Calculated properties

An O atom (bonded to 1 In, 1 Ga and 1 Zn; 3.04 Å from the defect) at an O vacancy holding one H (charge +1; as H on metal; the missing O was bonded to 1 In, 1 Ga and 2 Zn; nearest metals Ga at 1.9 Å, Zn at 2.1 Å, Zn at 2.5 Å, In at 2.6 Å and Ga at 3.5 Å) in amorphous InGaZnO₄ quenched at 3 K/ps was studied in r2SCAN (remark: such values missed their lab check; a learned potential made the glass), where its quadrupole coupling C_Q of ¹⁷O equals 5.55 MHz and its field-gradient asymmetry η equals 0.39.